Calculated properties

When Ag5Cu3 (space group #115) is calculated with DFT (r2SCAN), the lattice constant a is 3.914 Å and the lattice constant c is 7.949 Å. We ran DFT-PBEsol on Cr2CuN (space group #59) and found that its lattice constant a is 2.653 Å, its lattice constant b is 3.810 Å, its lattice constant c is 7.837 Å, its density is 7.611 g/cm³, its mean distance to the nearest neighbour is 2.041 Å and its mean distance from N to its 6 nearest neighbours is 1.935 Å. When Re at the Mo position (ReMo) in Mo2Ga2C (space group #194) (substitution level 1/16) is calculated with DFT (r2SCAN), the lattice constant a is 3.040 Å, the lattice constant c is 17.97 Å, the mean distance from the doped site to its 3 nearest neighbours is 2.102 Å and the change in volume per atom is -0.263 %. We ran DFT (r2SCAN) on AlBAs2 (space group #1) and found that its lattice constant a is 3.665 Å, its lattice constant b is 6.545 Å and its lattice constant c is 9.687 Å. We ran DFT-PBEsol on W substituting for Pb in PbSe2 (space group I4/mcm) (1 in 8) and found that its lattice constant a is 6.302 Å, its lattice constant c is 7.584 Å, its mean distance from the doped site to its 8 nearest neighbours is 2.661 Å and its change in volume per atom is -4.230 %. When Ge8SSe7 (space group Pm) is calculated with r²SCAN+rVV10, the lattice constant a is 4.527 Å, the lattice constant b is 7.560 Å, the lattice constant c is 10.96 Å and the β of the conventional cell is 90.18 °. We ran rVV10 on WCl3Br (space group C2/m) and found that its lattice constant a is 12.03 Å, its lattice constant b is 6.694 Å and its lattice constant c is 8.056 Å. We ran DFT (r2SCAN) on Cd at the Bi position (CdBi) (5-fold site) in Ba2SrPd4Bi3 (space group #21) (substitution level 1/9) and found that its lattice constant a is 6.915 Å, its lattice constant b is 6.886 Å, its lattice constant c is 11.49 Å, its mean distance from the doped site to its 5 nearest neighbours is 2.877 Å and its change in volume per atom is -0.364 %. We ran r²SCAN+rVV10 on PdGeSe3 (space group #12) and found that its lattice constant a is 14.75 Å, its lattice constant b is 3.635 Å and its lattice constant c is 9.471 Å. When rock-salt HgTe (space group Fm-3m) is calculated with DFT (r2SCAN), the lattice constant a is 6.088 Å, the density is 9.660 g/cm³, the mean distance to the nearest neighbour is 3.044 Å and the mean distance from Te to its 6 nearest neighbours is 3.044 Å. Experiment gives HgTe (cubic, F-43m) a density of 8120 kg/m³. We ran hybrid DFT (HSE06) on Zr at the Ti position (ZrTi) in PbTi2SnO6 (space group #38) (substitution level 1/8) and found that its lattice constant a is 3.820 Å, its lattice constant b is 7.611 Å, its lattice constant c is 9.521 Å, its mean distance from the doped site to its 5 nearest neighbours is 2.044 Å and its change in volume per atom is 1.211 %. We ran hybrid DFT (HSE06) on O at the F position (OF) (next to 2 Ni and 1 Zn) in SrNi2ZnF8 (space group #65) (substitution level 1/32) and found that its lattice constant a is 6.843 Å, its lattice constant b is 7.083 Å, its lattice constant c is 6.556 Å, its mean distance from the doped site to its 3 nearest neighbours is 2.057 Å and its change in volume per atom is 0.066 %. When Pb at the Ir position (PbIr) in B2 IrAl (substitution level 1/16) is calculated with DFT (r2SCAN), the lattice constant a is 3.025 Å, the mean distance from the doped site to its 8 nearest neighbours is 2.735 Å and the change in volume per atom is 3.227 %. When Cd4ZnSeTe4 (space group #8) is calculated with hybrid DFT (HSE06), the lattice constant a is 14.97 Å, the lattice constant b is 4.519 Å, the lattice constant c is 11.06 Å, the density is 5.622 g/cm³, the mean distance to the nearest neighbour is 2.702 Å and the β of the conventional cell is 119.3 °. When Pb at the Sn position (PbSn) in L12 Pt3Sn (space group #221) (substitution level 1/8) is calculated with DFT (r2SCAN), the lattice constant a is 4.034 Å, the mean distance from the doped site to its 12 nearest neighbours is 2.890 Å and the change in volume per atom is 0.662 %. We ran DFT (r2SCAN) on HfIrRhNi (space group Pmmm) and found that its lattice constant a is 3.761 Å, its lattice constant b is 3.904 Å and its lattice constant c is 3.925 Å. We ran DFT (r2SCAN) on Co4PtNi3 (space group #51) and found that its lattice constant a is 8.189 Å, its lattice constant b is 5.000 Å and its lattice constant c is 4.443 Å. We ran DFT (r2SCAN) on As at the Se position (AsSe) in BeCu2GeSe4 (space group #121) (substitution level 1/16) and found that its lattice constant a is 5.366 Å, its lattice constant c is 11.26 Å, its mean distance from the doped site to its 4 nearest neighbours is 2.322 Å and its change in volume per atom is -0.159 %. We ran DFT (r2SCAN) on Sc5As4S (space group #71) and found that its lattice constant a is 3.844 Å, its lattice constant b is 5.432 Å, its lattice constant c is 19.21 Å, its density is 4.609 g/cm³, its mean distance to the nearest neighbour is 2.704 Å and its mean distance from As to its 6 nearest neighbours is 2.716 Å. We ran DFT (r2SCAN) on TiV3O8 (space group #6) and found that its lattice constant a is 5.758 Å, its lattice constant b is 3.673 Å and its lattice constant c is 8.901 Å. When Ag2AlBSe4 (space group #82) is calculated with DFT-PBEsol, the lattice constant a is 5.759 Å, the lattice constant c is 10.27 Å, the density is 5.553 g/cm³, the mean distance to the nearest neighbour is 2.247 Å and the shortest distance between two atoms is 2.070 Å. When Sr at the Cs position (SrCs) in CsNa2P (space group #59) (substitution level 1/8) is calculated with DFT (r2SCAN), the lattice constant a is 4.961 Å, the lattice constant b is 6.799 Å, the lattice constant c is 7.457 Å, the mean distance from the doped site to its 16 nearest neighbours is 4.009 Å and the change in volume per atom is -1.634 %. When a (001) film of Ir6NiGa5 (about 13 Å thick ({110} on the underlying cubic axes)) is calculated with DFT-PBEsol, the lattice constant a is 4.233 Å, the lattice constant b is 6.000 Å, the mean distance to the nearest neighbour is 2.538 Å and the height between the outermost atoms is 11.20 Å. We ran DFT (r2SCAN) on Heusler YCu2In (space group Fm-3m) and found that its lattice constant a is 6.595 Å, its density is 7.661 g/cm³, its mean distance to the nearest neighbour is 2.856 Å and its shortest distance between two atoms is 2.856 Å. Measurements on it find a = 6.601 Å (MnCu2Al type). When zinc(II) oxide (ZnO) (space group #8) is calculated with DFT-PBEsol, the lattice constant a is 5.594 Å, the lattice constant b is 3.231 Å, the lattice constant c is 10.66 Å, the density is 5.702 g/cm³, the mean distance to the nearest neighbour is 1.974 Å and the mean distance from Zn to its 4 nearest neighbours is 1.974 Å. When ZnO (P63mc) is measured, the density is 5.67 g/cm³ (298 K). When Au at the Mg position (AuMg) in MgHg2Zn2Te5 (space group #119) (substitution level 1/5) is calculated with DFT (r2SCAN), the lattice constant a is 4.475 Å, the lattice constant c is 32.04 Å, the mean distance from the doped site to its 4 nearest neighbours is 2.739 Å and the change in volume per atom is -0.576 %. When Ga3AlBAs5 (space group #8) is calculated with DFT-PBEsol, the lattice constant a is 12.84 Å, the lattice constant b is 19.31 Å and the lattice constant c is 9.513 Å. When SrGeOSe2 (space group #19) is calculated with hybrid DFT (HSE06), the lattice constant a is 4.770 Å, the lattice constant b is 8.378 Å, the lattice constant c is 12.73 Å, the density is 4.363 g/cm³, the mean distance to the nearest neighbour is 2.141 Å and the shortest distance between two atoms is 1.796 Å. Measurements on SrGeOSe2 (P212121) find a density of 4.6 g/cm³ (orthorhombic, X-ray diffraction). We ran DFT (r2SCAN) on niobium diboride (NbB2) (space group #164) and found that its lattice constant a is 3.101 Å and its lattice constant c is 3.325 Å. We ran DFT (r2SCAN) on Fe substituting for Cr in MgCrF6 (space group R-3) (1 in 4) and found that its lattice constant a is 5.016 Å, its lattice constant c is 13.22 Å, its mean distance from the doped site to its 6 nearest neighbours is 1.850 Å and its change in volume per atom is -0.126 %. When O at the N position (O_N) (next to 3 Hf and 3 Zr) in Hf2Zr2VN5 (space group #166) (substitution level 1/20) is calculated with DFT (r2SCAN), the lattice constant a is 3.211 Å, the lattice constant c is 38.41 Å and the mean distance from the doped site to its 6 nearest neighbours is 2.356 Å. When Ta3Fe (space group #223) is calculated with DFT (r2SCAN), the lattice constant a is 5.048 Å.